Calculations on a complex of Mg substituting for Ga and Mg substituting for Ga in monoclinic gallium oxide (charge 0, spin 1, on the Ga site with 4 O at a mean 1.84 Å and the Ga site with 6 O at a mean 2.00 Å, about C1 symmetry, nucleus: O with 3 Ga at 1.87 to 2.02 Å, 3.96 Å from the atom with the most spin) with PBEsol on HSE06 geometries yield a Fermi contact hyperfine coupling a$_{iso}$ of ¹⁷O of -17.8 MHz, an anisotropic part b of the ¹⁷O hyperfine interaction (A∥ = a$_{iso}$ + 2b) of -21.4 MHz, an e²qQ/h for ¹⁷O of 0.76 MHz and a net spin within the atom's Voronoi cell of 0.269 electrons. With DD-PBE0 on HSE06 geometries, we obtain for Ca on Hf's site next to Ti on Hf's site in monoclinic HfO2 [P21/c] (charge -1, spin 1/2, about C1 symmetry, nucleus: O with 3 Hf at 2.15 to 2.18 Å and 1 O at 2.16 Å, with the most spin) (remark: this charge is never the stable one) a Fermi contact hyperfine coupling a$_{iso}$ of ¹⁷O of -67.3 MHz, an anisotropic part b of the ¹⁷O hyperfine interaction (A∥ = a$_{iso}$ + 2b) of -91.2 MHz, an e²qQ/h for ¹⁷O of -8.65 MHz and a net spin within the atom's Voronoi cell of 0.563 electrons. Calculations on Ga on Al's site next to interstitial Cu in α-Al2O3 [R-3c] (charge +2, spin 1/2, about C1 symmetry, nucleus: O with 4 Al at 1.89 to 2.07 Å and 1 Cu at 2.04 Å, 2.04 Å from the atom with the most spin) with DD-PBE0 on HSE06 geometries yield a Fermi contact hyperfine coupling a$_{iso}$ of ¹⁷O of -4.28 MHz, an anisotropic part b of the ¹⁷O hyperfine interaction (A∥ = a$_{iso}$ + 2b) of -3.54 MHz, an e²qQ/h for ¹⁷O of 2.22 MHz and a net spin within the atom's Voronoi cell of 0.011 electrons. With PBEsol on HSE06 geometries, we obtain for a complex of Ga substituting for Hf and Al substituting for Zr in ordered Hf$_{0.5}$Zr$_{0.5}$O$_2$ [Pc] (polar orthorhombic phase, Hf and Zr in alternate (001) planes, charge -1, spin 1/2, about C1 symmetry, nucleus: O with 2 Zr at 2.01 to 2.24 Å and 1 Hf at 2.13 Å, 2.63 Å from the atom with the most spin) (remark: this charge is never the stable one) a Fermi contact hyperfine coupling a$_{iso}$ of ¹⁷O of -8.73 MHz, an anisotropic part b of the ¹⁷O hyperfine interaction (A∥ = a$_{iso}$ + 2b) of -15.5 MHz, an e²qQ/h for ¹⁷O of 1.66 MHz and a net spin within the atom's Voronoi cell of 0.097 electrons. With PBEsol on HSE06 geometries, we obtain for a complex of S substituting for O and Ge substituting for Si in alpha-quartz silica (charge +1, spin 1/2, about C1 symmetry, nucleus: O with 2 Si at 1.62 to 1.63 Å, 3.04 Å from the atom with the most spin) a Fermi contact hyperfine coupling a$_{iso}$ of ¹⁷O of -11.9 MHz, an anisotropic part b of the ¹⁷O hyperfine interaction (A∥ = a$_{iso}$ + 2b) of -6.84 MHz, an e²qQ/h for ¹⁷O of -4.88 MHz and a net spin within the atom's Voronoi cell of 0.045 electrons. With HSE06, we obtain for Au substituting for Ga in InGaZnO$_4$ (IGZO) [P2/m] (Ga and Zn ordered in rows, charge -1, spin 1/2, about Cs symmetry, nucleus: O with 1 Ga at 1.82 Å, 2 Zn at 1.92 to 2.12 Å and 1 Au at 2.26 Å, 2.26 Å from the atom with the most spin, mean of 2 alike) a Fermi contact hyperfine coupling a$_{iso}$ of ¹⁷O of -50.4 MHz, an anisotropic part b of the ¹⁷O hyperfine interaction (A∥ = a$_{iso}$ + 2b) of -16.3 MHz, an e²qQ/h for ¹⁷O of 3.30 MHz, a η$_{EFG}$ of 0.60, a net spin within the atom's Voronoi cell of 0.094 electrons and a spin-up minus spin-down s occupation in the atom's PAW sphere of 0.006 electrons. Calculations on a complex of N substituting for O and N substituting for O in MgO (magnesium oxide) [Fm$\bar{3}$m] (charge +3, spin 1/2, about C2v symmetry, nucleus: O with 6 Mg at 2.08 to 2.20 Å, 3.03 Å from the atom with the most spin, mean of 4 alike) with DD-PBE0 on HSE06 geometries yield a Fermi contact hyperfine coupling a$_{iso}$ of ¹⁷O of -3.44 MHz, an anisotropic part b of the ¹⁷O hyperfine interaction (A∥ = a$_{iso}$ + 2b) of -1.48 MHz, an e²qQ/h for ¹⁷O of 0.68 MHz and a net spin within the atom's Voronoi cell of 0.006 electrons. With HSE06, we obtain for Sc on Zr's site next to interstitial H in monoclinic ZrO2 [P21/c] (charge +1, spin 1/2, about C1 symmetry, nucleus: O with 3 Zr at 2.02 to 2.24 Å, 2.77 Å from the atom with the most spin) (remark: a lower, rearranged state exists) a Fermi contact hyperfine coupling a$_{iso}$ of ¹⁷O of -8.40 MHz, an anisotropic part b of the ¹⁷O hyperfine interaction (A∥ = a$_{iso}$ + 2b) of -8.32 MHz, an e²qQ/h for ¹⁷O of -0.88 MHz, a η$_{EFG}$ of 0.14, a net spin within the atom's Voronoi cell of 0.047 electrons and a spin-up minus spin-down s occupation in the atom's PAW sphere of 0.001 electrons. Calculations on F on O's site next to Ti on Hf's site in HfSiO4 [I41/amd] (charge 0, spin 1/2, about Cs symmetry, nucleus: O with 1 Si at 1.63 Å, 1 Ti at 2.20 Å and 1 Hf at 2.21 Å, 2.2 Å from the atom with the most spin) with HSE06 yield a Fermi contact hyperfine coupling a$_{iso}$ of ¹⁷O of 4.23 MHz, an anisotropic part b of the ¹⁷O hyperfine interaction (A∥ = a$_{iso}$ + 2b) of -0.85 MHz, an e²qQ/h for ¹⁷O of 3.25 MHz, a η$_{EFG}$ of 0.84, a net spin within the atom's Voronoi cell of 0.011 electrons and a spin-up minus spin-down s occupation in the atom's PAW sphere of -0.001 electrons. With HSE06, we obtain for a complex of a Zn monovacancy and Ag substituting for Zn in wurtzite zinc oxide (charge 0, spin 1/2, about Cs symmetry, nucleus: O with 3 Zn at 2.01 Å, with the most spin) a Fermi contact hyperfine coupling a$_{iso}$ of ¹⁷O of -55.4 MHz, an anisotropic part b of the ¹⁷O hyperfine interaction (A∥ = a$_{iso}$ + 2b) of -128 MHz, an e²qQ/h for ¹⁷O of -13.5 MHz, a η$_{EFG}$ of 0.01, a net spin within the atom's Voronoi cell of 0.875 electrons and a spin-up minus spin-down s occupation in the atom's PAW sphere of 0.013 electrons. Calculations on a complex of Mg substituting for Ti and Mg substituting for Ti in rutile titanium dioxide (charge -1, spin 1/2, about C1 symmetry, nucleus: O with 3 Ti at 1.90 to 2.01 Å, 2.53 Å from the atom with the most spin) with PBEsol on HSE06 geometries (remark: this charge is never the stable one) yield a Fermi contact hyperfine coupling a$_{iso}$ of ¹⁷O of -3.18 MHz, an anisotropic part b of the ¹⁷O hyperfine interaction (A∥ = a$_{iso}$ + 2b) of -3.56 MHz and a net spin within the atom's Voronoi cell of 0.021 electrons. With HSE06, we obtain for Ru substituting for Ti in tetragonal strontium titanate (charge 0, spin 1, about C1 symmetry, nucleus: O with 1 Ti at 1.94 Å, 1 Ru at 1.99 Å and 4 Sr at 2.72 to 2.78 Å, 1.99 Å from the atom with the most spin) (remark: some of the distortion may be the host's own) a Fermi contact hyperfine coupling a$_{iso}$ of ¹⁷O of -0.54 MHz, an anisotropic part b of the ¹⁷O hyperfine interaction (A∥ = a$_{iso}$ + 2b) of -4.13 MHz, an e²qQ/h for ¹⁷O of -4.28 MHz, a η$_{EFG}$ of 0.28, a net spin within the atom's Voronoi cell of 0.043 electrons and a p contribution to the site's PAW-sphere spin magnetisation of 0.027 electrons. Calculations on Cu substituting for La in A-lanthanum oxide (charge -1, spin 1/2, about Cs symmetry, nucleus: O with 1 Cu at 2.12 Å and 5 La at 2.63 to 2.94 Å, 2.12 Å from the atom with the most spin) with HSE06 yield a Fermi contact hyperfine coupling a$_{iso}$ of ¹⁷O of -37.6 MHz, an anisotropic part b of the ¹⁷O hyperfine interaction (A∥ = a$_{iso}$ + 2b) of -17.1 MHz, an e²qQ/h for ¹⁷O of -3.50 MHz, a η$_{EFG}$ of 0.06, a net spin within the atom's Voronoi cell of 0.101 electrons and a spin-up minus spin-down s occupation in the atom's PAW sphere of 0.005 electrons. Calculations on Al on Ge's site next to N on O's site in alpha-quartz GeO2 [P3121] (charge 0, spin 1, about C1 symmetry, nucleus: O with 2 Ge at 1.73 to 1.74 Å, 2.68 Å from the atom with the most spin) with HSE06 yield a Fermi contact hyperfine coupling a$_{iso}$ of ¹⁷O of -8.92 MHz, an anisotropic part b of the ¹⁷O hyperfine interaction (A∥ = a$_{iso}$ + 2b) of -2.33 MHz, an e²qQ/h for ¹⁷O of -7.50 MHz, a η$_{EFG}$ of 0.56, a net spin within the atom's Voronoi cell of 0.028 electrons and a spin-up minus spin-down s occupation in the atom's PAW sphere of 0.002 electrons. With r2SCAN on HSE06 geometries, we obtain for a complex of B substituting for Si and B substituting for Si in sinoite (disilicon dinitride oxide) (charge -1, spin 1/2, about C1 symmetry, nucleus: O with 1 B at 1.46 Å and 1 Si at 1.61 Å, 2.47 Å from the atom with the most spin) (remark: in a test radical the isotropic part was over 25% off the all-electron value) a Fermi contact hyperfine coupling a$_{iso}$ of ¹⁷O of -22.4 MHz and an anisotropic part b of the ¹⁷O hyperfine interaction (A∥ = a$_{iso}$ + 2b) of -6.08 MHz. Calculations on Zr substituting for Y in C-type yttrium oxide (charge 0, spin 1/2, on the Y site with 6 O at a mean 2.28 Å, about C3 symmetry, nucleus: O with 1 Zr at 2.17 Å and 3 Y at 2.26 to 2.32 Å, 2.17 Å from the atom with the most spin, mean of 3 alike) with PBEsol on HSE06 geometries yield a Fermi contact hyperfine coupling a$_{iso}$ of ¹⁷O of -6.87 MHz, an anisotropic part b of the ¹⁷O hyperfine interaction (A∥ = a$_{iso}$ + 2b) of -2.99 MHz, an e²qQ/h for ¹⁷O of -0.81 MHz and a net spin within the atom's Voronoi cell of 0.052 electrons. With r2SCAN on HSE06 geometries, we obtain for a complex of interstitial O and Mg substituting for Si in β-silicon nitride [P6$_3$/m] (charge -1, spin 1/2, about Cs symmetry, nucleus: O with 1 N at 1.34 Å and 1 Mg at 2.25 Å, part of the defect and with the most spin) (remark: in a test radical the isotropic part was over 25% off the all-electron value) a Fermi contact hyperfine coupling a$_{iso}$ of ¹⁷O of -69.0 MHz and an anisotropic part b of the ¹⁷O hyperfine interaction (A∥ = a$_{iso}$ + 2b) of -95.7 MHz.